Formula, Case, Method, Remark, Result
bare Cu(100) versus amorphous SiO2 with 4.1 OH per nm², "initial uptake of HfCl4 after the inhibitor aniline (100 Pa; a layer with a one-molecule gap in each cell wherever it stays), precursor at 10 Pa", transition-state theory on r2SCAN+rVV10 (no better than guessing on published processes), "this method missed its lab check on sticking probabilities; first steps on ideal surfaces, not a film's selectivity; one patch of a glass that a learned potential made; the limits are for a further step that takes 1 s or no time; the slab has a lower form; this approach missed its lab check on selectivity; uptake on Cu(100) may be too high", lower bound on log10(r_uptake on Cu(100) / r_uptake on SiO₂) at 350 °C -6.7; upper limit of log10 of the uptake rate on Cu(100) over that on SiO₂ at 350 °C 0.0
aqueous oxidation of the Si-Si bond of Si(OH)3-SiH3 (a cluster model of silicon) by peracetic acid with HF, "microsolvated by 3 additional waters, 1 M etchant with its components preassociated, oxidation via a stepwise route", LC-ωPBE-D3(BJ)/SMD//B3LYP-D4, this method missed its lab check; the change with temperature is unreliable, log10(k_Eyring/s⁻¹) per bond at 80 °C with 1 mol/L pre-associated etchant -2.6